First-principles data

When V5Ge3 (P63/mcm) (under uniaxial strain of +2% in the [1-100] direction, other dimensions fixed) is calculated with PET-OMat-S (machine-learned potential), the strain energy E_s is 4.191 meV/atom and the stress along the uniaxial loading direction (positive for tension) is 4.641 GPa.